r2SCAN+rVV10 run on TiN(111), with a full layer of NH in the places of the next N, reaction N-TiCl3* + NH3 → N-TiCl2(NH2)* + HCl (co-reactant's ligand exchange; following N-H* + TiCl4 → N-TiCl3* + HCl; the grafted Ti is bonded to one N and two NH of the surface), 0.93 nm² cell (remark: this method missed its lab check on barriers; a lower path may exist) finished: activation barrier relative to the adsorbed state = 1.60 eV, relative energy of the transition state (zero = separated reactants) = 0.93 eV, Ea,rev (from adsorbed products) = 0.10 eV, overall kinetic barrier for reaction and desorption (largest cumulative climb between any state and a later one) = 1.78 eV
r2SCAN meta-GGA run on Er-doped monoclinic HfO2 (P21/c) with Er on 12.5% of cation sites and charge-compensating vacancies on 3.12% of O sites, stress-free, one quasi-random Hf28Er4O62 cell (remark: not checked against measurements) finished: ⟨ε∞⟩ = 4.43